Ge<sub>3</sub>Ni<sub>4</sub>Si (No. 6) | r²SCAN | theoretical band gap 0.00 eV
N<sub>2</sub>Pa<sub>2</sub>Sb (No. 139) | HSE06 | theoretical band gap 0.00 eV
Ca2MnPd9 (P4/mmm) | r²SCAN | theoretical band gap 0.00 eV
NbPd<sub>6</sub>Ta (No. 25) | r²SCAN | theoretical band gap 0.00 eV
Na2La(CO3)(PO4) (P21/m) | HSE06 | theoretical band gap 6.03 eV
Ra2PoO (P4/nmm) | HSE06 | theoretical band gap 2.46 eV
RbSc3O5 (Pnma) | HSE06 | theoretical band gap 5.62 eV
C<sub>9</sub>H<sub>7</sub>BrCuN<sub>3</sub>O<sub>2</sub> (No. 2) | HSE06 | theoretical band gap 2.28 eV
BBa<sub>2</sub>BrO<sub>3</sub> (No. 164) | HSE06 | theoretical band gap 4.89 eV
Sr2Ga3Si (Fmmm) | r²SCAN | theoretical band gap 0.00 eV
CePS (No. 62) | HSE06 | theoretical band gap 0.76 eV
Co<sub>3</sub>P<sub>2</sub> (No. 115) | r²SCAN | theoretical band gap 0.00 eV